crystal & symmetry & method & remark & bulk over shear modulus & longitudinal sound speed [km/s] & transverse sound speed [km/s] & mean sound speed [km/s] & Debye temperature [K] & minimum lattice thermal conductivity [W/(m K)] \\
\hline
Sr$_2$PdAl$_2$ intermetallic & C2/c & r2SCAN & metallic, and in good metals electrons carry most of the heat & 2.01 & 4.12 & 2.26 & 2.52 & 249 & 0.53 \\
Cd$_2$ZnSe$_2$S & Cmc2$_1$ & r²SCAN+rVV10 & - & 3.25 & 4.04 & 1.89 & 2.13 & 216 & 0.51 \\
Ba$_2$MnTe$_3$ (barium manganese telluride) & Pnma & r²SCAN+rVV10 & - & 1.83 & 3.27 & 1.84 & 2.04 & 184 & 0.35 \\
Ti$_8$Ni$_3$Ru intermetallic & P4/mmm & r2SCAN & metallic, and in good metals electrons carry most of the heat & 2.19 & 6.36 & 3.39 & 3.79 & 461 & 1.2 \\
Sc$_3$RuRh$_2$ intermetallic & P4/mmm & r2SCAN & metallic, and in good metals electrons carry most of the heat & 2.32 & 5.65 & 2.96 & 3.31 & 388 & 1.0 \\
Ba2AuZn7 & P-4m2 & r2SCAN & metallic, and in good metals electrons carry most of the heat & 4.96 & 2.90 & 1.16 & 1.31 & 139 & 0.37 \\
Sr$_2$RhPd$_3$Ge$_4$ (strontium rhodium palladium germanide) & P$\bar{4}$m2 & r2SCAN & metallic, and in good metals electrons carry most of the heat & 3.31 & 4.17 & 1.94 & 2.18 & 241 & 0.62 \\
TaNb$_{12}$Sb$_3$ (tantalum niobium antimonide) & Pmmm & r2SCAN & metallic, and in good metals electrons carry most of the heat & 2.08 & 5.61 & 3.04 & 3.39 & 382 & 0.93 \\
cesium difluorophosphate (CsPO$_2$F$_2$) & Pnma & r2SCAN & - & 2.38 & 2.72 & 1.41 & 1.58 & 176 & 0.43 \\
CaScSb (calcium scandium antimonide) & I4/mmm & r²SCAN+rVV10 & metallic, and in good metals electrons carry most of the heat & 1.53 & 4.90 & 2.90 & 3.21 & 317 & 0.66 \\
Cr$_7$Se$_8$ (chromium selenide) & C2/m & r2SCAN & metallic, and in good metals electrons carry most of the heat & 2.45 & 4.62 & 2.38 & 2.66 & 294 & 0.72 \\
TiPdAs (titanium palladium arsenide) & P$\bar{6}$2m & r2SCAN & metallic, and in good metals electrons carry most of the heat & 2.37 & 5.42 & 2.82 & 3.15 & 374 & 0.98 \\